First-principles data

gas-phase reaction ScBr → Sc + Br
functional: r2SCAN-D4//PBE0-D3(BJ)
remark: not checked against measurements; a ground state's spin is unsure
BDE at 298 K: 415.2 kJ mol⁻¹

amorphous HfO2 with 6.7 OH per nm², C atom (bonded to H, C and N; 1.1 Å below the adsorbate-free surface's top heavy atom) of intact adsorbed imidazole, coverage 0.84 per nm²
functional: r2SCAN+rVV10
remark: one small patch, and a learned potential made the glass
C-H bond distance: 1.08 Å
length of the C–C bond: 1.37 Å
C-N bond distance: 1.38 Å

gas-phase electron-impact dissociative ionization e + AuCl₃ → AuCl₂⁺ + Cl + 2e
functional: B2GP-PLYP-D3(BJ)//ωB97X-D3(BJ)
remark: not checked against measurements; a ground state's spin is unsure
minimum energy thermochemically required for the reaction at 0 K: 12.20 eV

(101) surface of α-cristobalite SiO₂ with 4.9 Q³ silanols/nm², band of the bend of OH bonded to Si (the 3rd highest in wavenumber of 3 such; 3 modes per cell) at the reacting site before the step Hf-O-H* + HfCl4 → Hf-O-HfCl3* + HCl (earlier: HfCl4 binds at O-H and loses Cl as HCl, then H2O replaces the grafted group's Cl with OH, releasing HCl (three times)), cell covering 1.6 square nanometres
functional: r2SCAN+rVV10
remark: such values missed their lab check in r2SCAN+rVV10; less sure, as it couples to atoms that were held
intensity-weighted centroid of the harmonic frequencies: 894 cm⁻¹
harmonic vibrational frequency upon H-to-D isotopic substitution: 649 cm⁻¹

dissociation of adsorbed CCC to adsorbed C2 and C on the Si termination of PtSi(011) (cell with b < a < c)
functional: harmonic transition-state theory on r2SCAN+rVV10//rev-vdW-DF2
remark: the same calculation in rev-vdW-DF2 missed its lab check on barriers; the surface itself rearranges; the barrier may be too low, as DFT didn't follow the whole path
log10(k_f/s⁻¹) at 200 °C: -14.5
log10(k_f/s⁻¹) at 300 °C: -9.6
log10(k_f/s⁻¹) at 400 °C: -6.1

the gas-phase dissociation Ir(acac)(C2H4) → Ir(acac) + C2H4, acac: acetylacetonato
functional: B2GP-PLYP-D3(BJ)//ωB97X-D3(BJ)
remark: not checked against measurements
dissociation energy at 0 K: 2.58 eV

gaseous Zr(NH2)4, name: tetraamidozirconium
functional: CCSD(T)//ωB97X-D3(BJ)
remark: not checked against measurements
vertical ionization energy: 8.99 eV
adiabatic ionization potential: 8.17 eV

water-solvated [Ce(C₆H₅O₇)(H₂O)₆] complex, capped square antiprismatic, doublet, ligand bound by 1 alcohol OH and 2 carboxyl O, protonated at coordinated alcohol O; ligand, in any protonation state: citrate
functional: ωB97M-V/SMD//B3LYP-D4 with no outer waters
E_HOMO: -8.699 eV
lowest unoccupied MO energy (orbital may be spatially diffuse): 0.397 eV
solvation energy ΔE_solv in implicit solvent: -455.9 kJ mol⁻¹
dipole moment μ: 34.54 D

clean RuAl(110), recoil ejection of Al from the surface, kick along the outward normal to the Al atom, which has 6 Al-Ru and 4 Al-Al bonds to the surface and lies 0.01 Å below the highest atom, 1.00 nm² cell at 0 K
functional: RPBE on r2SCAN geometries
remark: not checked against measurements
energy required to fully detach neutral Al without re-optimisation of any atomic positions: 6.28 eV

amorphous 1:1:2 indium-gallium-zinc oxide, O atom (bonded to 2 In and 2 Zn; 3.44 Å from the defect) at interstitial H (charge -1; as H on metal; nearest metals Zn at 1.6 Å, Zn at 1.9 Å, Zn at 2.6 Å, Ga at 2.8 Å and Zn at 3.2 Å)
functional: LAK on r2SCAN geometries
remark: such values missed their lab check; a learned potential made the glass; usually not the lowest form at this charge; the sign means little, as η is near 1
¹⁷O quadrupole coupling constant (C_Q): 1.29 MHz

Li2IrIn (space group F-43m)
functional: DFT-PBEsol
cell parameter a: 6.232 Å

one H2 molecule on free-standing graphene with a divacancy whose 4 rim atoms are replaced by O
functional: r2SCAN+rVV10
vibrational zero-point correction to the saddle-point energy for permeation, measured from the free gas: 0.226 eV

an O vacancy near the interface of orthorhombic Hf0.5Zr0.5O2(100) on amorphous SiO2, 0.7 Å into the orthorhombic Hf0.5Zr0.5O2 from interface 1, total charge 0, reaction: the O vacancy + H2 → 2 H on its cations
functional: r2SCAN+rVV10
remark: one path at one site in one model; the start was held apart, and is no minimum; the H2 is bound to the site; not checked against measurements
ΔE_IS vs. neutral site + H₂(g): 0.52 eV

CH₃I adsorbate on the Si termination of hexagonal MoSi₂(101̄1)
functional: detailed balance with unit sticking on r2SCAN+rVV10//rev-vdW-DF2
remark: the same calculation in rev-vdW-DF2 missed its lab check on binding energies
desorption rate constant at 200 °C, log10(k/s⁻¹): 9.9
desorption rate constant at 300 °C, log10(k/s⁻¹): 10.7
desorption rate constant at 400 °C, log10(k/s⁻¹): 11.2

Mg in place of Cu at the Σ = 5 (310) symmetric tilt grain boundary (tilt axis [001]) in θ-CuAl₂, one solute per 0.91 nm² of boundary area
functional: RPBE
remark: not checked against measurements
energy change on moving the solute from a substitutional site in bulk CuAl₂ to the most stable segregation site: -0.21 eV

amorphous 5:1:6 indium-gallium-zinc oxide, O vacancy (charge +1; the missing O was bonded to 2 In and 2 Zn; nearest metals In at 2.0 Å, Zn at 2.0 Å, In at 2.5 Å, Zn at 2.7 Å and Zn at 3.1 Å)
functional: LAK on r2SCAN geometries
remark: not checked against measurements; a learned potential made the glass; it may ionize in a larger cell; this form is never the stable one in HSE06
square root of the second central moment of the full EPR spectrum due to In, Ga and H hyperfine interactions: 306.5 mT
rms width of the whole ESR spectrum from In, Ga and H hyperfine coupling with the dominant nucleus omitted: 56.7 mT
spin-density participation ratio normalised to a cell of about 160 atoms: 0.076

aqueous [Ta(NO2)(OH)4(H2O)], distorted octahedral, singlet, ligand bound by 1 O; ligand, in any protonation state: nitrite
functional: ωB97M-V/SMD//B3LYP-D4 with no outer waters
Ta–O(ligand) WBI: 0.41
lowest Wiberg index between tantalum and a hydroxo ligand: 0.90
highest WBI among the Ta–OH bonds: 0.98
Ta–OH₂ bond order (Wiberg): 0.29

nickel monoaluminide (space group No. 221), solute Ga atoms, rich limits from the elemental reference phases or the onset of spontaneous vacancy formation, neglecting secondary compound phases
functional: DFT-r2SCAN
remark: this method missed its lab check; this route is in doubt
equilibrium activation energy for diffusion by the Ni vacancy mechanism, relative to its most stable site (Ni-rich limit): 6.41 eV
equilibrium activation energy for diffusion by the Al vacancy mechanism, relative to its most stable site (Ni-rich limit): 2.94 eV
equilibrium activation energy for diffusion by the Ni vacancy mechanism, relative to its most stable site (Al-rich limit): 3.24 eV
equilibrium activation energy for diffusion by the Al vacancy mechanism, relative to its most stable site (Al-rich limit): 3.99 eV

gas-phase dissociative electron attachment e⁻ + Ru(EtCp)(dmpd) → Ru(EtCp)⁻ + dmpd, dmpd: 2,4-dimethylpentadienyl
functional: ωB97M-V//ωB97X-D3(BJ)
remark: not checked against measurements; a ground state's spin is unsure
minimum energy thermochemically required for the reaction at 0 K: 4.78 eV

perovskite-structured BaSnO₃, (110) film at -2% biaxial strain, space group Cmmm, pseudocubic axes a ≤ b
functional: PBEsol on r2SCAN+rVV10 geometries
remark: not checked against measurements; functionals give different space groups
average barium Born charge along a: 2.78 e
avg. Ba Born effective charge (BEC, bb component): 2.79 e
mean Z*_cc(Ba): 2.80 e
average tin Born charge along a: 4.43 e
avg. Sn Born effective charge (BEC, bb component): 4.42 e
mean Z*_cc(Sn): 4.38 e

amorphous In-Ga-Zn oxide (In:Ga:Zn = 5:1:3), O atom (of those within 4 Å) whose 1s level changes most at an O vacancy (charge +2)
functional: LAK on r2SCAN geometries
remark: such values missed their lab check; a learned potential made the glass; some sites aren't minima in HSE06; some sites include a lasting rearrangement of the glass
absolute value of C_Q(¹⁷O), averaged over 16 sites: 3.03 MHz
lower end of the range of ¹⁷O C_Q magnitudes across 16 sites: 1.64 MHz
greatest magnitude of C_Q = e²qQ/h for ¹⁷O among 16 sites: 5.42 MHz
1σ spread in the magnitude of C_Q(¹⁷O) across 16 sites: 1.38 MHz
mean abs(C_Q) of ¹⁷O bonded to 2 In and 2 Zn (3 sites): 2.20 MHz
mean abs(C_Q) of ¹⁷O bonded to 3 In and 1 Zn (4 sites): 2.05 MHz

bare RuO2(110), reaction SiMe3(NMe2) → SiMe3* + NMe2* (dissociative adsorption), 1.18 nm² cell
functional: RPBE//r2SCAN+rVV10
remark: r2SCAN+rVV10 missed its lab check on barriers; a higher saddle may lie on the way; its electronic state is in doubt; r2SCAN+rVV10's magnetism here may be an artefact
activation barrier relative to the adsorbed state: 0.84 eV
saddle-point energy relative to the separated reactants: 1.28 eV
reverse barrier: 2.19 eV
ΔE‡_overall, largest rise from any state to a subsequent one: 1.28 eV

GaCu₂Sr (space group No. 166), r²SCAN geometry
functional: LAK
⟨v_F⟩: 8.54 ×10⁵ m/s

pair of neutral Na and Cr atoms in vacuum, lowest state found, E(AB) − E(A) − E(B)
functional: scalar-relativistic r2SCAN
remark: not checked against measurements
interaction energy at a separation of 0.45 Å: 770.6 eV
interaction energy at a separation of 0.5 Å: 557.0 eV
interaction energy at a separation of 0.6 Å: 313.8 eV
interaction energy at a separation of 0.7 Å: 194.6 eV
interaction energy at a separation of 0.8 Å: 129.3 eV
interaction energy at a separation of 0.9 Å: 86.76 eV